First-principles data

a 5-layer stack of BN in Ab Ca Ac Ba Ab stacking (site letters run upward through the stack, cations lowercase and anions uppercase) was studied in r²SCAN+rVV10 (remark: not checked against measurements), where its mean electrostatic potential at layer 5's atoms minus layer 4's (from the bottom) equals -27.0 mV and its electron transfer upward from layer 4 to layer 5 equals 0.14 ×10¹² cm⁻².

a 5-layer stack of WSe2 in AbA BcB CbC AcA CbC stacking (site letters run upward through the stack, cations lowercase and anions uppercase) was studied in r²SCAN+rVV10 (remark: not checked against measurements), where its mean electrostatic potential at layer 5's atoms minus layer 4's (from the bottom) equals -53.4 mV and its electron transfer upward from layer 4 to layer 5 equals 1.50 ×10¹² cm⁻².

a 5-layer stack of MoS2 in AbA BcB CbC BcB AbA stacking (site letters run upward through the stack, cations lowercase and anions uppercase) was studied in r²SCAN+rVV10 (remark: not checked against measurements), where its mean electrostatic potential at layer 5's atoms minus layer 4's (from the bottom) equals 47.4 mV and its electron transfer upward from layer 4 to layer 5 equals -1.70 ×10¹² cm⁻².